Computed values

Formula & Symmetry & Case & Theory & Remark & Formation energy per atom [eV per atom] & experimental value \\
\hline
AsNbO4 & Pna21 & - & SevenNet-0 (machine-learned potential) & - & -1.98 & - \\
orthorhombic ordered Ge0.5Si0.5O2 & Pmn2_1 & - & DFT (LDA) & doubtful: it includes the strain energy of another functional's geometry & -2.49 & - \\
rhombohedral MgCd2Zn3O6 & R3 & - & DFT (PBEsol) & - & -1.49 & - \\
alpha-tin monoxide & - & - & PBE+D3(BJ) & - & -1.34 & formation enthalpy = -286 kJ/mol (tetragonal) \\
cubic TiNbRu2 & Fm-3m & - & DFT (r2SCAN) & - & -0.54 & - \\
trigonal ordered Si0.5Sn0.5 & P3m1 & - & DFT (PBE) & doubtful: it includes the strain energy of another functional's geometry & 0.16 & - \\
tetragonal ordered Hf0.5Ti0.5C & P4/mmm & - & DFT (PBE) & doubtful: it includes the strain energy of another functional's geometry & -0.93 & - \\
hexagonal Ta2NbC3 & P-62m & - & PET-OMat-S (machine-learned potential) & - & -0.20 & - \\
orthorhombic germanium monosulfide & - & atomically thin sheet, 1-layer-thick film & optB86b-vdW & doubtful: it includes the strain energy of another functional's geometry & -0.28 & - \\
orthorhombic Cs2PbSnICl5 & Pmmm & - & PET-OMat-S (machine-learned potential) & - & -1.54 & - \\
tetragonal LaSi2TaO8 & I-4m2 & - & DFT (PBEsol) & - & -2.91 & - \\
orthorhombic RuGeO4 & Cmmm & - & DFT (PBE) & doubtful: it includes the strain energy of another functional's geometry & -1.14 & - \\